Computed values

Q: What does DFT (r2SCAN) give for TaNiZn (P-62m)?
A: The magnitude of the Zn quadrupole coupling constant is 8.05 MHz and the frequency of the uppermost Zn NQR line is 2.26 MHz.

Task: estimate the DFT (r2SCAN) result for Ca2LaAu3 (Cmmm).
Answer: magnitude of the La quadrupole coupling constant 18.9 MHz and frequency of the uppermost La NQR line 4.04 MHz

Task: estimate the DFT (r2SCAN) result for CaMnPtGe2 (I-4m2).
Answer: magnitude of the Mn quadrupole coupling constant 4.86 MHz, frequency of the uppermost Mn NQR line 1.29 MHz, main component Vzz of the EFG tensor at Ge -8.70 ×10²¹ V/m², EFG asymmetry (Ge) 0.16, magnitude of the Ge quadrupole coupling constant 41.3 MHz and frequency of the uppermost Ge NQR line 6.86 MHz

Q: What does r2SCAN+rVV10 give for K2C6O4Br2·2H2O (P21/c)?
A: The magnitude of the Br quadrupole coupling constant is 552 MHz and the frequency of the uppermost Br NQR line is 276 MHz.

Task: estimate the r2SCAN+rVV10 result for LaPd3Bi3 (P63/m).
Answer: magnitude of the Pd quadrupole coupling constant 143 MHz, frequency of the uppermost Pd NQR line 42.2 MHz, main component Vzz of the EFG tensor at Bi 42.6 ×10²¹ V/m², EFG asymmetry (Bi) 0.94, magnitude of the Bi quadrupole coupling constant 434 MHz and frequency of the uppermost Bi NQR line 66.9 MHz

Task: estimate the r2SCAN+U result for Ba2NpMoO6 (I4/m).
Answer: magnitude of the Mo quadrupole coupling constant 0.819 MHz and frequency of the uppermost Mo NQR line 0.233 MHz

Task: estimate the DFT (r2SCAN) result for EuPdIn4 (Cmcm).
Answer: magnitude of the Pd quadrupole coupling constant 28.1 MHz and frequency of the uppermost Pd NQR line 8.35 MHz

Task: estimate the r2SCAN+rVV10 result for Na2PSe2S (C2/m).
Answer: magnitude of the S quadrupole coupling constant 32.9 MHz and frequency of the uppermost S NQR line 16.5 MHz